Crystal	Case	Theory	Remark	C_Q(⁷¹Ga) [MHz]
a-InGaZnO4 model prepared by cooling at 270 K/ps	Ga atom (bonded to 4 O; 3.41 Å from the defect) at an O vacancy holding one H (charge +1; as H on metal; the missing O was bonded to 1 In, 1 Ga and 1 Zn; nearest metals Ga at 2.0 Å, In at 2.1 Å, Zn at 2.7 Å, In at 3.1 Å and Ga at 3.4 Å)	LAK on r2SCAN geometries	such values missed their lab check; a learned potential made the glass	-13.2